Calculated properties

Formula, Space group, Case, Theory, Remark, Result
(101)-oriented alpha-cristobalite SiO2 with 4.9 Q3 Si-OH surface sites per nm², -, "band of the antisymmetric C-H stretch of CH3 bonded to Ga (4 modes per cell) at the reacting site after the step O-H* + GaMe3 → O-GaMe2* + CH4, 1.6 nm² per periodic cell", DFT (PBEsol), the product may have lower forms, mean bond distance of the stretching bonds 1.102 Å
TaCl5(a) + H(a) → TaCl4(a) + HCl(a) on an ε-TaN(10-11) slab terminated by N atoms, -, -, rev-vdW-DF2, "this method missed its lab check; a much lower path may exist; probably too high; only an estimate, as no saddle converged; a reactant or product has no intact minimum", energy barrier measured from the isolated adsorbed reactants 2.29 eV
amorphous Al2O3 bearing 7.2 fluorine atoms per square nanometer, -, "intact adsorbed iPrOH, at a coverage of 0.90/nm²", r2SCAN on r2SCAN+rVV10 geometries, "one small patch, and a learned potential made the glass; the surface is metastable, as it has a lower form", E_vac(with adsorbate) − E_vac(without adsorbate) -1.16 eV
low-density amorphous InGaZnO4 (5.24 g/cm³), -, "Zn atom (bonded to 4 O; 3.43 Å from the defect) at an O vacancy holding two H (charge +2; as one H on metal and a hydroxyl; the missing O was bonded to 2 Ga and 1 Zn; nearest metals Ga at 1.7 Å, Ga at 1.9 Å, In at 4.0 Å, Ga at 4.0 Å and Zn at 4.2 Å)", r2SCAN meta-GGA, such values missed their lab check; a learned potential made the glass, ⁶⁷Zn C_Q 22.9 MHz; ηQ 0.58
dissociation of adsorbed Si2H6 into 2 adsorbed SiH3 on Mo(110) at a F precoverage of 10.7 nm⁻², -, slab cell with a surface area of 1.12 nm², harmonic transition-state theory on RPBE//rev-vdW-DF2, "the layer rearranges into a higher form than its reference, and a lower one may exist; an adsorbed state may be short-lived; it may split as it lands; the layer has a lower arrangement that the search missed; only an estimate, as no saddle converged; further bonds break past the saddle; the reactant is unbound in this method, so this means little", "log10(k1/s⁻¹), forward step, T = 200 °C 2.5; log10(k1/s⁻¹), forward step, T = 300 °C 3.9; log10(k1/s⁻¹), forward step, T = 400 °C 5.0"
diffusion of the interstitial H along the Σ5 (310)[001] symmetric tilt grain boundary in diamond-cubic Si, -, charge 0, HSE06 hybrid DFT, not checked against measurements, energy of segregation of the defect from the Si bulk (negative when exothermic) -0.51 eV
Ru(0001) with adsorbed RuOF4, -, -, rev-vdW-DF2, this method missed its lab check on binding energies, harmonic free energy of adsorption at 10 Pa and 200 °C -3.28 eV; harmonic free energy of adsorption at 10 Pa and 300 °C -3.00 eV; harmonic free energy of adsorption at 10 Pa and 400 °C -2.74 eV
AlIr, "Pm-3m, cubic", one P atom captured by the Ir monovacancy, r2SCAN meta-GGA, "not checked against measurements; the real crystal is probably full of vacancies, unlike this ideal one; the small cell strains the interstitial, raising its energy", log₁₀ cv for 50% P trapping at 100 °C (cv in vacancies per host atom) -53.1; log₁₀ cv for 50% P trapping at 400 °C (cv in vacancies per host atom) -29.5; log₁₀ cv for 50% P trapping at 800 °C (cv in vacancies per host atom) -18.6
N_O near the a-HfO2/a-InGa3Zn2O8 interface, -, 6.4 angstroms inside the InGa3Zn2O8 (amorphous) from interface 1, TASK, one site in one model; the glass itself may hold the carrier; the same calculation in HSE06 missed its lab check, (+1/0) charge transition level above the a-InGa3Zn2O8 VBM 0.50 eV
surface-bound CH3OH on aluminum-terminated RuAl(100), -, -, RPBE//rev-vdW-DF2, the same calculation in rev-vdW-DF2 missed its lab check, "binding energy to the surface (negative if bound) -0.30 eV; formation energy relative to CH4(g), H2O(g) and H2(g) 0.99 eV"
β-Ga2O3, "C2/m, monoclinic", "oxygen monovacancy (V_O), RTA at 300 K, 1×10²⁰ cm⁻³ neutral defects on three-coordinate oxygen sites bonded to two octahedral gallium atoms", r2SCAN + T-matrix and Boltzmann transport, this method missed its lab check; a lower structure may have been missed; this charge state may not be the stable one, ν at 50% cumulative κL 2.4 THz; phonon mean free path ℓ at which the normalised accumulated κ is 50% 53 nm
Cl-for-Si substitution at the fluorite NiSi2 Σ3 (111)[1-10] STGB, -, areal solute density 1/0.88 nm⁻², RPBE, not checked against measurements, impurity segregation energy at the most favourable site with respect to a substitutional lattice site in bulk NiSi2 (negative = exothermic) -1.95 eV